DFT results

Crystal & Symmetry & Case & Theory & Remark & Result \\
\hline
a Si dangling bond (backed by three Si) with added O near the interface of nitrided SiO2 on Si(001) & - & 1.4 Å into the Si from interface 1 & HISS & one site in one model; the site was built around H, so may be tight; a lower structure may be missing; the passivant also bonds to other atoms; the defect moves or rebonds away from this site; not checked against measurements & ΔE$_{rxn}$ for passivation (ref. molecular O$_2$, E$_F$ at Si midgap, neg. = exothermic) -3.26 eV; H$_2$O-based passivation reaction energy with H$_2$ by-product (negative if exothermic), Fermi energy at mid-gap of silicon -0.50 eV \\
amorphous In-Zn oxide (In:Zn = 2:1) & - & O atom (bonded to 2 In and 2 Zn; 3.55 Å from the defect) at an O vacancy holding two H (charge +2; as one H on metal and a hydroxyl; the missing O was bonded to 3 In and 1 Zn; nearest metals In at 2.1 Å, In at 2.1 Å, In at 2.6 Å, Zn at 2.9 Å and In at 3.2 Å) & r²SCAN & such values missed their lab check; a learned potential made the glass & ¹⁷O quadrupole coupling C_Q (eQV_zz/h) 2.57 MHz; EFG tensor asymmetry 0.52 \\
reaction IrF6* + Al* → IrF5* + AlF* on Al/Ir-terminated IrAl(110) precovered with 3.9 Al per nm² & - & 1.02 nm² cell & harmonic transition-state theory on RPBE//rev-vdW-DF2 & an adsorbed state may be short-lived; it may split as it lands; the saddle is mainly another motion than the bond's breaking; may be too fast, as any rise to the separated fragments isn't counted; further bonds break past the saddle & log10 k$_{fwd}$ (s⁻¹ per site, unit coverages) at 200 °C 9.0; log10 k$_{fwd}$ (s⁻¹ per site, unit coverages) at 300 °C 9.6; log10 k$_{fwd}$ (s⁻¹ per site, unit coverages) at 400 °C 10.1 \\
a-SiO$_2$ (4.1 OH/nm²) & - & reaction O-H* + O-Al(NMe2)2* → (O)2Al(NMe2)* + HNMe2 (later ligand exchange; following O-H* + Al(NMe2)3 → O-Al(NMe2)2* + HNMe2; the grafted Al is bonded to one O and one OH of the surface), 1.45 nm² cell & HSE06-D3(BJ)//r²SCAN+rVV10 & r2SCAN+rVV10 missed its lab check on barriers; may be largely strain; one patch of a glass that a learned potential made; the path ends above the lowest product, and the step's own rise may be far lower & overall E$_a$ (max. rise from any state to a later state, incl. desorption) 1.86 eV \\
H/Ge(111) at a coverage of one H on every top-layer Ge atom & - & etch step (*Ge)Si(OH)3 + H2O(g) → *GeH + Si(OH)4(g) (H2O breaking the last Si-Ge back bond), 1.25 nm² cell & r²SCAN+rVV10 & its k-points omit Γ, so the gap may be too wide & lowest unoccupied orbital energy ε$_{LUMO}$ of the slab relative to E$_{vac}$ (post-step, any volatile product removed) -3.20 eV \\
amorphous indium gallium zinc oxide with an atomic ratio of In:Ga:Zn = 2:1:3 & - & Zn atom (bonded to 4 O at 1.91 to 2.24 Å), defect-free, quenched sample 7 & HSE06 on r²SCAN geometries & such values missed their lab check; a learned potential made the glass & electric quadrupole interaction constant C_Q(⁶⁷Zn) 33.6 MHz \\
wurtzite AlN & P63mc & Si on Al's site next to a vacancy of Al, charge +1, C1 symmetry & HSE06 at r²SCAN's lattice & the ground state's spin is unsure & minimum Si-N bond distance at the defect site 1.703 Å \\
ordered Ga$_{0.5}$Al$_{0.5}$Sb & P$\bar{4}$m2, No. 115 & Be replacing Ga (BeGa), an ordered alloy & r²SCAN+rVV10 with HSE06 band edges + a hydrogenic model with r²SCAN's band mass & spin-orbit coupling matters here, and is left out; this method missed its lab check & charge-state transition level (0/−1) referenced to the VBM 0.02 eV; charge-state transition level (0/−1) under the CBM 1.07 eV \\
elementary step HCOOH* ⟶ CHOH* + O* on an Ir(111) surface precovered with hexafluoroacetylacetonate at 1.9 nm⁻² & - & 1.61 nm² cell, hfac: hexafluoroacetylacetonate & harmonic transition-state theory on r²SCAN+rVV10//rev-vdW-DF2 & the same calculation in rev-vdW-DF2 missed its lab check on clean surfaces' barriers & log10 k$_f$(200 °C) in s⁻¹ 2.4; log10 k$_f$(300 °C) in s⁻¹ 4.0; log10 k$_f$(400 °C) in s⁻¹ 5.1; log10 of the reverse rate coefficient in s⁻¹ per surface site at 300 °C, for unit coverages of the reacting species 5.7 \\
splitting of surface-bound SiCl$_4$ into surface-bound SiCl$_3$ and Cl on the Co/Si-terminated (100) face of CoSi already carrying 3.4 CO adsorbates per square nanometer & - & 1.17 nm² cell & r²SCAN+rVV10//rev-vdW-DF2 & the same calculation in rev-vdW-DF2 missed its lab check on clean surfaces' barriers; DFT didn't follow the whole path; the slab's lower magnetic state isn't used & activation energy (E$_a$) relative to the adsorbed reactant state 0.55 eV; transition-state destabilization relative to the clean surface, both energies referenced to the gas (positive = less stable) -0.29 eV \\
indium gallium oxide (amorphous, 2 In per 1 Ga) & - & In atom (neighbours O at 2.08, 2.13, 2.16 and 2.20 Å; H at 1.99 Å; nearest metal Ga at 3.04 Å; 1.99 Å from the defect) at an O vacancy holding one H (charge +1; as H on metal; the missing O was bonded to 4 In; nearest metals In at 2.1 Å, In at 2.1 Å, In at 2.4 Å, In at 2.5 Å and Ga at 3.4 Å) & HSE06 ΔSCF on r²SCAN geometries & not checked against measurements; a learned potential made the glass; without the cell's charged background, about 0.2 eV higher per unit of positive charge & In 3d XPS binding energy shift vs. the mean over In atoms in the defect-free film 0.42 eV \\
clean copper (110) surface & - & reaction H2 → H* + H* (dissociative adsorption), 1.08 nm² cell & rev-vdW-DF2//r²SCAN+rVV10 & r2SCAN+rVV10 missed its lab check on barriers & E$_a$ from the adsorbed state 0.52 eV; ΔE$_{TS}$ with reactants at infinite separation as reference 0.50 eV; backward reaction barrier 0.81 eV; energetic span δE, max(E$_j$ − E$_i$) with state j after state i 0.52 eV \\